Simulation summary

r2SCAN with HSE06 band edges run on α-BeO, Ta_Be (remark: spin-orbit coupling matters here, and is left out; less sure for a partly filled d or f shell; a charge may not be stable; the host's gap may be too narrow) finished: transition level above valence band (-1/-2) = 8.13 eV, transition level below conduction band (-1/-2) = 1.44 eV
r2SCAN ΔSCF run on α-Al2O3 [R-3c], Ir_i, charge +1, atom: Al with 4 O at 1.76 to 1.97 Å and 1 Ir at 2.20 Å, 2.2 Å from the defect (remark: such values missed their lab check, which had only other elements) finished: core-level Al 2p binding-energy shift (relative to the perfect crystal) = -0.48 eV, initial-state part of the Al 2p shift (relative to the perfect crystal) = 0.02 eV, final-state (screening) part of the Al 2p shift (relative to the perfect crystal) = -0.50 eV
ωB97M-V/SMD//B3LYP-D4 with 12 explicit outer waters run on monocation [Co(C6H6O7)(H2O)3]⁺ in water solution, octahedral, singlet, ligand bound by 1 alcohol OH and 2 carboxyl O, protonated at carboxyl O and coordinated alcohol O; ligand, in any protonation state: citrate (remark: a species may have a lower form) finished: total intrinsic atomic orbital charge on the outer waters = 0.66 e
RPBE//rev-vdW-DF2 run on reaction Zr(CH3O)(MeCp)2* → Zr(MeCp)2* + CH3O* on Al-terminated D023-ZrAl3(110) (remark: this method puts whole depositions too far uphill) finished: reaction energy (each species adsorbed separately) = 0.22 eV